Calculated properties

ScNb₂B₄ [Immm, no. 71]
functional: DFT (PBEsol)
ΘD (elastic): 886.6 K

NiCu₂Al [I-4m2, no. 119]
functional: DFT (r2SCAN)
a-axis length: 3.647 Å
c-axis length: 6.999 Å